Calculated properties

V_O near the Al2O3/In0.5Ga0.5As(001) interface (As-terminated In0.5Ga0.5As), 3.6 Å into the amorphous Al2O3 from interface 2, the lower As-terminated (001) face of In0.5Ga0.5As against Al2O3, at a site bonded to 3 Al | TASK (remark: one site in one model; shallow levels aren't counted; includes a wider rearrangement of the stack; a lower structure may be missing) | equilibrium defect charge state across the full band gap of In0.5Ga0.5As: 2 e